PET-OMat-S (machine-learned potential) run on LiAuP2 [C2/m] finished: formation energy = -0.37 eV/atom